First-principles data

| Formula | Symmetry | Functional | Remark | Mixing energy relative to Ti3MoRu2 and Si3MoRu2 in the P4/mmm structure [meV atom⁻¹] |
|---|---|---|---|---|
| Ti3Si3Mo2Ru4 | I4/mmm | rVV10 | doubtful: it includes the strain energy of another functional's geometry | -135.9 |